Computed values

- antipolar orthorhombic (Pbca) ZrO2 with Mg on 3.12% of the cation sites and compensating vacancies on 1.56% of the O sites, clamped to the polar phase's (111) plane at -3% biaxial strain, in its own lowest orientation, one quasi-random Zr31MgO63 cell: r²SCAN+rVV10 effective CN of Mg 5.7, d_mean(Mg), bond length 2.093 Å, effective CN of Zr 6.7, d_mean(Zr), bond length 2.125 Å, effective CN of O 3.4, d_mean(O), bond length 2.123 Å